Ni5Pd (P-3m1, #164) was studied in GGA-PBEsol, where its mean density of states in a window of roughly ±0.4 eV centred on EF equals 1.631 states/eV per atom, its electron spin polarization in an energy window around EF equals -65.97 % and its largest on-site spin moment equals 0.754 Bohr magnetons. BiSbTe3 (Cm, #8) was studied in r²SCAN, where its calculated band gap Eg equals 0.00 eV. NaBaSnBiO6 (F-43m, #216) was studied in MACE-MPA-0 (machine-learned potential), where its formation energy equals -1.74 eV/atom. GaAlNP (P3m1, #156) (at 3 GPa) was studied in GGA-PBEsol, where its a-axis lattice constant equals 3.477 Å, its c-axis length equals 11.54 Å, its mass per unit volume equals 3.893 g/cm3, its mean nearest-neighbour distance equals 2.054 Å, its minimum first-shell coordination distance d_min of Al equals 1.882 Å and its maximum first-shell bond length around aluminum equals 2.318 Å. Within GGA-PBE, AuCuSn8 (C222, #21) (-1.2% biaxial strain in the (100) plane) is found to have a maximum first-shell bond length around copper of 2.828 Å and a strain perpendicular to the (100) plane of 0.915 %. rhombohedral LaAlO3 (+1% biaxial strain in the (11-20) plane) was studied in mBJ (remark: doubtful), where its me* equals 3.38 m_e. Within r²SCAN, BaZn2PAs (P4mm, #99) is found to have a calculated band gap Eg of 0.20 eV. Within GGA-PBE, SiO2 (P6322, #182) (+1.2% biaxial strain in the (0001) plane) is found to have an a-axis lattice constant of 5.173 Å, a c-axis length of 8.607 Å, a mass per unit volume of 2.001 g/cm3, a mean nearest-neighbour distance of 1.620 Å, a minimum first-shell coordination distance d_min of O of 1.615 Å and a maximum first-shell bond length around oxygen of 1.624 Å. In the lab, unstrained SiO2 (phase not stated) shows a density of 2.6 g/cm³ (not fused silica). In the lab, unstrained SiO2 (β-tridymite (intermediate), P6322) shows a = 5.01 Å. Within r²SCAN, InTaSb2O (C2/m, #12) (at 12 GPa) (remark: doubtful) is found to have a mean density of states in a window of roughly ±0.2 eV centred on EF of 0.067 states/eV per atom. Within GGA-PBEsol, K2NiF4-type Sr2TiO4 (remark: doubtful) is found to have a me* of 0.59 m_e. GaBAsSb (R3m, #160) was studied in PET-OMat-S (machine-learned potential), where its formation energy equals 0.22 eV/atom. Within GGA-PBE, Mo3WSi8 (Immm) (+1.5% biaxial strain in the (010) plane, other dimensions held) is found to have a mean density of states in a window of roughly ±0.4 eV centred on EF of 0.130 states/eV per atom, an E(ε) − E(0) of 9.055 meV per atom and a direction-averaged in-plane stress σip (positive for tension) of 7.102 GPa.